DFT results

SnBa2 [No. 62], (010) surface, t_film = 5.5 Å
functional: HSE06
conduction band minimum below the vacuum level: 1.90 eV

PbZnSe2 [R3m], sheet, 2 layers
functional: PBE+D3(BJ)
conduction band minimum below the vacuum level: 4.70 eV

GaCuSSe [No. 9], (010) surface, t_film = 11.7 Å
functional: PBE
conduction band minimum below the vacuum level: 4.22 eV

Ga2PAs [No. 156], (11-20) surface, t_film = 7.8 Å
functional: HSE06@PBE
conduction band minimum below the vacuum level: 3.54 eV

niningerite (magnesium monosulfide), (001) surface, t_film = 7.8 Å
functional: LDA
conduction band minimum below the vacuum level: 3.40 eV

In3TeSeS [No. 8], 2D sheet, 1-layer
functional: HSE06
remark: doubtful
conduction band minimum below the vacuum level: 3.98 eV

PdSeS [P21/c], (001) surface, 5.8 Å film
functional: PBEsol
conduction band minimum below the vacuum level: 4.67 eV

SnGeSe2 [No. 26], 2D sheet, 2-layer-thick film
functional: r2SCAN+rVV10
remark: doubtful
conduction band minimum below the vacuum level: 3.98 eV

Ga2TeSe [R3m], sheet, 3 layers
functional: HSE06@PBE
remark: doubtful
conduction band minimum below the vacuum level: 3.63 eV

Cd3S2Se [No. 164], (11-20) surface, t_film = 3.9 Å
functional: r2SCAN
conduction band minimum below the vacuum level: 4.18 eV

SiP (silicon monophosphide), 2D sheet
functional: r2SCAN
conduction band minimum below the vacuum level: 3.89 eV

BiInSe3 [R3m], sheet, 1 layer
functional: HSE06@PBE
remark: doubtful
conduction band minimum below the vacuum level: 4.37 eV

alpha-SnO [P4/nmm], sheet, 3 layers
functional: r2SCAN+D3(BJ)
conduction band minimum below the vacuum level: 3.78 eV
experiment: SnO (P4/nmm): electron affinity 3.8 eV (printed film about 4 nm thick, UPS)

CdHgBe2S4 [P3m1], (11-20) surface, 3.7 Å film
functional: PBE0@PBE
conduction band minimum below the vacuum level: 2.98 eV

low cristobalite (silicon(IV) oxide), (001) surface, t_film = 8.8 Å
functional: PBEsol
conduction band minimum below the vacuum level: 4.42 eV
experiment: SiO2 (phase not stated): electron affinity 0.9 eV

PtSe2 (platinum(IV) selenide), 2D sheet
functional: HSE03
conduction band minimum below the vacuum level: 4.22 eV